* HgCdS<sub>2</sub> [P3m1]: PBEsol minimum optical phonon frequency ω<sub>min</sub> at the Γ point (imaginary modes negative) 32.73 cm⁻¹
* LiKS<sub>2</sub> [P3m1]: PET-OMat-S (machine-learned potential) minimum optical phonon frequency ω<sub>min</sub> at the Γ point (imaginary modes negative) -102.8 cm⁻¹
* In<sub>4</sub>AuPdSb<sub>4</sub> [C222]: MACE-MPA-0 (machine-learned potential) minimum optical phonon frequency ω<sub>min</sub> at the Γ point (imaginary modes negative) 24.65 cm⁻¹
* 2H-CuInO2 [P63/mmc], +3.6% biaxial strain in the (0001) plane, other dimensions held: r²SCAN+D3(BJ) minimum optical phonon frequency ω<sub>min</sub> at the Γ point (imaginary modes negative) 41.76 cm⁻¹
* MoZrCN [R3m]: PBE minimum optical phonon frequency ω<sub>min</sub> at the Γ point (imaginary modes negative) 141.5 cm⁻¹
* tetragonal lead titanium oxide: r2SCAN minimum optical phonon frequency ω<sub>min</sub> at the Γ point (imaginary modes negative) 98.83 cm⁻¹, mean high-frequency relative permittivity 5.936, orientationally averaged refractive index in the long-wavelength limit 2.436, birefringence Δn (n<sub>e</sub> − n<sub>o</sub>) -0.064; vs expt.: electronic permittivity 6.25, refractive index 2.6977 (at 589 nm)
* Ag<sub>2</sub>ScAu [Fm-3m]: PET-MAD-S 1.6 (machine-learned potential) minimum optical phonon frequency ω<sub>min</sub> at the Γ point (imaginary modes negative) 102.5 cm⁻¹
* HgCdTe<sub>2</sub> [P-4m2], uniaxially strained by +1% along [100]: Stillinger-Weber (force field) minimum optical phonon frequency ω<sub>min</sub> at the Γ point (imaginary modes negative) 63.63 cm⁻¹